Computed values

We ran r²SCAN on Y2NO (R-3m, No. 166) (on the lattice of Sc2NO) and found that its N(E) within ~0.2 eV of E_F is 0.186 states/eV per atom, its average electron speed at the Fermi level is 10.02 10⁵ m/s, its Drude ħω_p (rms average over x, y and z) is 7.136 eV, its in-plane Drude plasma frequency is 7.158 eV, its ω_p ∥ c is 7.093 eV and its product of resistivity and electron mean free path, averaged over directions is 10.75 10⁻¹⁶ Ω m².